formula	symmetry	case	method	remark	result
otherwise H-covered Si(110)	-	band of the bend of SiH bonded to three Si (8 modes per cell) at the reacting site after the step GaCl3(g) → GaCl2* + Cl* (at two bonded surface atoms (bare Si and bare Si)), 1.3 nm² cell	rev-vdW-DF2	the product may have lower forms	harmonic wavenumber (intensity-weighted mean) 605 cm-1
α-cristobalite SiO2(101) with 4.9 single silanols per nm²	-	band of the umbrella of CH3 bonded to Si (3 modes per cell) at the reacting site before the step O-SiMe3* + [AlMe2(OiPr)]2 → O-Al2Me3(OiPr)2* + SiMe4 (earlier: SiMe3(NMe2) binds at O-H and loses NMe2 as HNMe2), 1.6 nm² cell	DFT-PBEsol	such values missed their lab check in r2SCAN+rVV10	harmonic wavenumber (intensity-weighted mean) 1216 cm-1
pristine Ru(0001)	-	band of the skeletal bend at Ru bonded to C and 9 Ru (mixed with the skeletal bend at CH bonded to two C, Pt and Ru; skeletal bend at C bonded to three C and Pt; one mode per cell) at the reacting site after the step Pt(MeCp)Me3 → C9H15Pt* + H* (Pt(MeCp)Me3 dissociates at a C-H bond of the ring's methyl), cell area 1.0 nm²	DFT-PBEsol	such values missed their lab check in r2SCAN+rVV10; the product may have lower forms	harmonic wavenumber 604 cm-1
ordered Hf0.5Zr0.5O2	Pc	lanthanum-nitrogen pair (La_Hf–N_O), polar orthorhombic phase, Hf and Zr in alternate (001) planes, charge +2, at a 4-fold site of O, C1 symmetry, local vibrational mode: the 2nd highest of 2	RPBE at r2SCAN's lattice	its lab check passed, but had no case like this; may lie within the host's longitudinal optical band	harmonic wavenumber 781 cm-1
hexagonal lanthana	-	nitrogen-silicon pair (N_O–Si_La), charge +2, at a 4-fold site of O, C1 symmetry, local vibrational mode: the highest of 5, shared by the defect's N and Si	DFT-r2SCAN	its lab check passed, but had no case like this	harmonic wavenumber 857 cm-1; harmonic wavenumber (³⁰Si in place of ²⁸Si at the defect's Si) 843 cm-1; harmonic wavenumber (¹⁵N in place of ¹⁴N at the defect's N) 856 cm-1; harmonic wavenumber (¹⁸O in place of ¹⁶O at an O 1.65 Å from the defect's Si) 840 cm-1
gallium(III) nitride	-	boron-fluorine pair (B_Ga–F_i), charge -1, C3v symmetry, local vibrational mode: the 3rd highest of 7, mostly of atoms other than the defect's F and B, 2-fold degenerate	HSE06 at r2SCAN's lattice	-	harmonic wavenumber 799 cm-1
2×1 reconstruction of clean Si0.5Ge0.5(001)	-	band of the antisymmetric deformation of CH3 bonded to Si (2 modes per cell) at the reacting site after the step SiH3CH3(g) → SiH2CH3* + H* (at the two atoms of one dimer (bare Si and bare Si)), cell area 2.5 nm²	r2SCAN+rVV10	the product may have lower forms	harmonic wavenumber (intensity-weighted mean) 1441 cm-1; harmonic wavenumber with D in place of H 1040 cm-1
pristine Mo(110)	-	band of the in-plane vibration of H bonded to three Mo (the higher in wavenumber of 2 such; one mode per cell) at the reacting site before the step Et* + H* → C2H6 (earlier: C2H6 dissociates at a bond to H), cell area 1.1 nm²	r2SCAN+rVV10	such values missed their lab check in r2SCAN+rVV10	harmonic wavenumber 869 cm-1; harmonic wavenumber with D in place of H 615 cm-1